Computed values

Mg4ZrTi3O12 in P-1 by optPBE-vdW → hole effective mass (harmonic mean over directions) 0.794 m_0
Sc₂Ag₂SnS₆ in C2/m, #12 by r²SCAN → hole effective mass (harmonic mean over directions) 0.710 m_0